DD-PBE0 on HSE06 geometries predicts that Cd on Si's site in beta-Si3N4 (P63/m) (charge -1, spin 1/2, about Cs symmetry, nucleus: Cd with 4 N at 2.04 to 2.14 Å, part of the defect, 2.14 Å from the atom with the most spin) has a Voronoi spin population of the atom of 0.006 electrons. PBEsol ΔSCF on r2SCAN+rVV10 geometries predicts that a C atom (bonded to 2 H, N and C) of intact adsorbed (3-aminopropyl)triethoxysilane on 0.25 ML O(hcp)/Ru(0001)-(2×2) (coverage 0.57 per nm²) (remark: its lab check passed, but had no case like this) has a C 1s core-level binding energy (CLBE, Fermi-level reference, aligned to one measured peak) of 285.86 eV. HISS predicts that C on Si's site next to interstitial Fe in diamond cubic Si (Fd-3m) (net spin 3 μB at charge +1 and 2 μB at charge 0, in a metastable form at charge +1) (remark: the pair isn't bound at some charges; from an extrapolated curve; such barriers missed their lab check, and real ones can be far lower) has an Eb,p (classical, CC diagram, q = 0 before capture) of 2.13 eV. DFT-r2SCAN gives Si on Hf's site next to interstitial Li in monoclinic HfO2 (P21/c) (in its lowest form at each charge) (remark: not checked against measurements) a (+1/-1) charge transition level above the VBM of 3.82 eV, a pressure coefficient of ε(+1/-1) − EV of 47 meV/GPa and a d[EC − ε(+1/-1)]/dP of -42 meV/GPa.